Calculated properties

compound & space group & case & method & remark & Ca 2p binding energy minus that of calcium substituting for gallium in charge state -1 [eV] \\
\hline
wurtzite gallium mononitride & P6$_{3}$mc, hexagonal & calcium on the gallium site complexed with fluorine on the nitrogen site, charge -1, atom: Ca with 1 F at 2.14 Å and 3 N at 2.21 to 2.26 Å, part of the defect & HSE06 ΔSCF on r2SCAN geometries & such values missed their lab check, which had only other elements & 0.37 \\